Simulation summary

[rev-vdW-DF2] Re substitutional at the W site of freestanding single-layer WSi2N4 (remark: depends on the cell's size; such values missed their lab check): trap level Et − Ev (0/+) = 1.51 eV, trap depth Ec − Et (0/+) = 0.56 eV, (+1/0) transition level referenced to vacuum = -3.83 eV
[r2SCAN+rVV10] unsupported (111) nanosheet comprising 5 cationic layers of orthorhombic Pca21-HfO2, polar c axis, coverage of 1 HF per 45 Å² on each face (remark: not checked against measurements): effective coordination number CN_eff for cation plane 1, starting from the surface with positive polarization charge = 5.9, effective coordination number CN_eff for cation plane 2, starting from the surface with positive polarization charge = 6.7, effective coordination number CN_eff for cation plane 3, starting from the surface with positive polarization charge = 6.6, effective coordination number CN_eff for cation plane 4, starting from the surface with positive polarization charge = 6.5, effective coordination number CN_eff for cation plane 5, starting from the surface with positive polarization charge = 6.0
[r2SCAN+rVV10] SiBCN glass (H atomic fraction 8%, model stoichiometry Si28B24N54C8H10), reaction B-C + H2O → B-OH + H-C of one molecule with one B-C bond, at one 1.61 Å bond picked as typical, with the attacked B bonded to 2 N and 1 C, and the leaving C to 1 B and 3 Si at angles of 102°, 110° and 132° to the bond, with the molecule beside it, before it reacts (remark: the glass is a bond-switching model): separation between the B under attack and the departing C = 1.61 Å, separation between the B under attack and the incoming molecule's O = 3.26 Å, O(molecule)–H(transferred) distance = 0.97 Å, distance between the leaving C and the transferred H = 4.04 Å
[PBEsol ΔSCF on r2SCAN+rVV10 geometries] Ir(111), with a quarter layer of O in fcc hollows (2×2), surface Ir atom (bonded to 9 Ir, and to Si of the adsorbate; 1.2 Å below the adsorbate-free surface's top heavy atom) beside reacted SiH2Cl2 (split into ClHSi (on Ir and O), OH (with O from the slab, with no bond to the surface) and Cl (on Ir)), coverage 0.98 per nm² (remark: its lab check passed, but had no case like this; other products may be lower): Fermi-referenced Ir 4f7/2 XPS binding energy calibrated to a single measured peak = 60.54 eV, Ir 4f7/2 relative binding energy (substrate line set to zero) = -0.27 eV
[LAK on r2SCAN geometries] InAs (F-43m) with Ge on 3.12% of the In sites (5.6×10²⁰ cm⁻³), periodic array of neutral dopants, at the undoped r2SCAN+rVV10 lattice, no spin-orbit coupling (remark: the same calculation in HSE06 missed its lab check): calculated band gap change of the undoped host at the same electron concentration in a jellium background = -0.007 eV
[RPBE] LaNi2Si [R-3m, No. 166] (remark: not checked against measurements): areal ballistic conductance for transport normal to the (0001) plane = 0.374 ×10¹⁵ S/m², areal ballistic conductance for transport normal to the (10-10) plane = 0.745 ×10¹⁵ S/m², areal ballistic conductance for transport normal to the (11-20) plane = 0.728 ×10¹⁵ S/m², areal ballistic conductance for transport normal to the (10-11) plane = 0.745 ×10¹⁵ S/m², direction-averaged specific Sharvin conductance = 0.647 ×10¹⁵ S/m²
[transition-state theory on HSE06-D3(BJ)//r2SCAN+rVV10] amorphous Al2O3 with 7.2 OH per nm², reaction PH2(tBu) → C4H10P* + H* (by P-H scission, with the H going to the surface's O; PH2(tBu) = (tert-butyl)phosphine), 1.11 nm² cell, gas at 10 Pa (remark: r2SCAN+rVV10 missed its lab check on sticking probabilities; a lower path may exist; one patch of a glass that a learned potential made; the product can fall back, so it assumes a further step that takes 1 s; the slab has a lower form): log10 of the net turnover frequency in s⁻¹ at 150 °C, neglecting competing reactions = -16.2, log10 of the net turnover frequency in s⁻¹ at 250 °C, neglecting competing reactions = -15.7, log10 of the net turnover frequency in s⁻¹ at 350 °C, neglecting competing reactions = -15.3, log10 of the net turnover frequency in s⁻¹ at 450 °C, neglecting competing reactions = -15.0
[r2SCAN-D4/SMD//B3LYP-D4] aqueous-phase oxidative attack of H2O2 on the Ge–Ge bond of a GeH(GeH3)(OH)-GeH3 cluster representing germanium, microsolvated by 3 additional H2O, c(etchant) = 1 mol/L, oxidation in multiple steps (remark: this method missed its lab check): ΔGRC relative to isolated reactants (T = 25 °C) = 16.5 kJ/mol, G(TS1) − ΣG(isolated reactants) at 25 °C (Ge–O bond formation and 2 H transfers) = 91.5 kJ/mol, Gibbs energy of the addition intermediate at 25 °C measured from the isolated reactants = 80.6 kJ/mol, ΔG(TS2) vs. separated reactants (Ge–O forming, Ge–Ge and O–O breaking, 25 °C) = 107.8 kJ/mol, ΔG of the product complex vs. separated reactants (25 °C) = -354.4 kJ/mol
[rev-vdW-DF2] fcc Ir(111) / one sheet of graphene / fcc Ir(111) junction, listed from the bottom up, matched at 13:16:13 surface cells, strained by up to 0.2%, each crystal's close-packed rows turned from the last one's by 14° then 14°, the two leads aligned, taking the sheet's zigzag rows (remark: the same calculation in r2SCAN missed its lab check; an idealized interface; a layer is distorted or partly rebuilt; a lower structure may exist): work of adhesion (between the graphene and the upper Ir) = 0.91 J/m²
[HSE06 on r2SCAN geometries] amorphous In-Ga-Zn oxide (In:Ga:Zn = 5:1:6), O atom (bonded to 4 Zn; 3.45 Å from the defect) at interstitial H (charge -1; as a hydroxyl; nearest metals Zn at 2.3 Å, In at 2.6 Å, In at 2.8 Å, Zn at 2.9 Å and In at 2.9 Å) (remark: such values missed their lab check; a learned potential made the glass; it may ionize in a larger cell; metals trap two of the electrons, and in HSE06 such forms are almost never as stable as charge +1): C_Q(¹⁷O) = 3.11 MHz
[scalar-relativistic r2SCAN] an isolated pair of neutral Zr and Bi atoms, lowest electronic state found, spin-unrestricted: ⟨S^2⟩ at 0.35 Å separation = 0.75, ⟨S^2⟩ at 0.4 Å separation = 3.76, ⟨S^2⟩ at 0.45 Å separation = 8.75, ⟨S^2⟩ at 0.5 Å separation = 3.76, ⟨S^2⟩ at 0.6 Å separation = 0.76, ⟨S^2⟩ at 0.7 Å separation = 0.75
[r2SCAN ΔSCF on r2SCAN+rVV10 geometries] AlN(0001) with 0.75 ML NH2 and 0.25 ML NH3 together capping every top Al atom, surface N atom (bonded to 2 H and Al, and to B of the adsorbate; donating 3 H bonds to N; 0.2 Å above the adsorbate-free surface's top heavy atom) beside intact adsorbed BCl3, coverage 1.00 × 10¹⁴ cm⁻² (remark: its lab check passed, but had no case like this; the slab has an unscreened polarization field; the slab's own field lowers the top's lines by roughly 0.55 eV against the substrate's): N 1s XPS peak position on a binding-energy scale zeroed at the adsorbate-free surface's vacuum level and calibrated with one measured line = 402.68 eV, N 1s relative binding energy (substrate line set to zero) = 1.98 eV, initial-state component of the N 1s binding energy shift with respect to the substrate line = 1.33 eV